Simulation summary

interstitial B at the coincidence interface of Al-terminated θ-CuAl2(001) with two sheets of graphene, 1.08 nm² per solute atom, 3:20 coincidence of surface unit cells, 15° in-plane rotation, strain in graphene of 3.5% and -0.4% by r2SCAN+rVV10 (remark: not checked against measurements; an idealized interface, with no sites tried inside the graphene) → E_seg at the most stable site, relative to a bulk CuAl₂ interstitial site (negative = bound) -0.05 eV
interstitial O at the (112)[1-10] symmetric tilt grain boundary in θ-CuAl2, one solute atom per 0.83 nm² by PBEsol (remark: not checked against measurements) → E_seg at the most stable site, relative to a bulk CuAl₂ interstitial site (negative = bound) -0.15 eV
interstitial N at the coincidence interface of Al-terminated θ-CuAl2(001) with Ti(0001), one solute atom per 1.08 nm², matched at 3:15 surface cells, rotated by 15°, Ti strained by 0.1% and -3.6% by r2SCAN (remark: not checked against measurements; an idealized interface, with no sites tried inside the Ti; the partner has distorted; the host has moments that may be an artifact; the interface was relaxed in a higher electronic state) → E_seg at the most stable site, relative to a bulk CuAl₂ interstitial site (negative = bound) -1.91 eV